First-principles data

compound & system & theory & remark & result \\
\hline
P at the Σ19 (116)[1-10] symmetric tilt grain boundary in bcc Mo & substituting for Mo, 1.63 solute atoms per nm² & PBEsol + Landauer transport & the same calculation in r2SCAN missed its lab check on pure metals' clean boundaries; may not be converged & solute-induced increase in specific grain boundary resistance 0.046 fΩ m²; ASR (area-specific resistance) 0.865 fΩ m²; mean electron reflectivity 52.4 %; specific Landauer conductance (per unit area) 0.6054 ×10¹⁵ S/m² \\
interstitial O at the (8 -9 1 5)/(4 -3 -1 -15) asymmetric grain boundary (86°) of hcp Ru & 143 sites prescreened with a machine-learned potential, this one at rank 11 from the most stable, 0.97 solute atoms per square nanometre & PBEsol + Landauer transport & the same calculation in r2SCAN missed its lab check on pure metals' clean boundaries & solute-induced increase in specific grain boundary resistance -0.008 fΩ m²; ASR (area-specific resistance) 0.808 fΩ m²; average electron reflection coefficient, incident from the (8 -9 1 5) grain 53.9 %; average electron reflection coefficient, incident from the (4 -3 -1 -15) grain 59.8 %; specific Landauer conductance (per unit area) 0.7041 ×10¹⁵ S/m² \\
Ti in fcc Cu (at the Σ7 (321)[-111] STGB) & on Cu sites, solute coverage 4.18 atoms/nm² & r2SCAN + Landauer transport & this method missed its lab check on pure metals' clean boundaries; the solute changed the boundary's structure; may not be converged & solute-induced increase in specific grain boundary resistance 0.384 fΩ m²; ASR (area-specific resistance) 0.541 fΩ m²; mean electron reflectivity 38.2 %; specific Landauer conductance (per unit area) 0.7066 ×10¹⁵ S/m² \\
interstitial O at the asymmetric 52.2° grain boundary (3 -4 0)/(2 -11 10) (Σ75) in CsCl-type RuAl & site ranked 1 of 127 from the most stable by a learned potential, 0.75 solute atoms per nm² & LAK + Landauer transport & the same calculation in r2SCAN missed its lab check on pure metals' clean boundaries & solute-induced increase in specific grain boundary resistance 0.091 fΩ m²; ASR (area-specific resistance) 1.50 fΩ m²; average electron reflection coefficient, incident from the (3 -4 0) grain 67.0 %; average electron reflection coefficient, incident from the (2 -11 10) grain 67.2 %; specific Landauer conductance (per unit area) 0.4460 ×10¹⁵ S/m² \\
S at the Σ5 (001) twist grain boundary in fcc Rh & substituting for Rh, 1.38 solute atoms per nm² & r2SCAN + Landauer transport & this method missed its lab check on pure metals' clean boundaries; may not be converged & solute-induced increase in specific grain boundary resistance 0.065 fΩ m²; ASR (area-specific resistance) 0.463 fΩ m²; mean electron reflectivity 52.4 %; specific Landauer conductance (per unit area) 1.133 ×10¹⁵ S/m² \\
substitutional Al on the Ni site at the Σ5(210)[001] symmetric tilt grain boundary of CsCl-type NiAl & 2.73 solute atoms/nm² & PBEsol + Landauer transport & the same calculation in r2SCAN missed its lab check on pure metals' clean boundaries; may not be converged & solute-induced increase in specific grain boundary resistance 0.153 fΩ m²; ASR (area-specific resistance) 0.936 fΩ m²; mean electron reflectivity 48.9 %; specific Landauer conductance (per unit area) 0.5226 ×10¹⁵ S/m² \\